compound; symmetry; case; method; remark; result
Ge2IrPt; Pmc21; -; GGA-PBEsol; -; calculated band gap 0.00 eV
GeO4V; Cmmm; -; MACE-MPA-0 (machine-learned potential); -; "shear modulus (Hill average) 74.12 GPa; Young's modulus (Hill average) 197.6 GPa; Poisson's ratio (Hill average) 0.333; longitudinal speed of sound in a polycrystal 7.576 km/s; transverse speed of sound in a polycrystal 3.794 km/s; elastic Debye temperature 586.5 K"
ordered GaTe0.75S0.25; P3m1; neutral S antisite on the Te site (site 3 of 3), under -2% of biaxial strain in the (0001) plane, 32-atom cell; HSE06@PBE; -; "calculated widest gap near the Fermi level 0.940 eV; calculated gap between filled and empty levels 0.940 eV"
HV2; I41/amd; neutral interstitial O, 24-atom cell, V-rich; GGA-PBE; doubtful: it includes the strain energy of another functional's geometry; formation energy -2.44 eV